compound  space group  theory  remark  energy of mixing from SrSi2 and CaSi2 in the I41/amd structure [meV/atom]
ordered Sr$_{0.25}$Ca$_{0.75}$Si$_2$  C222  SCAN  doubtful: it includes the strain energy of another functional's geometry  5.510
ordered Sr$_{0.75}$Ca$_{0.25}$Si$_2$  C222  PBE+D3(BJ)  doubtful: it includes the strain energy of another functional's geometry  4.882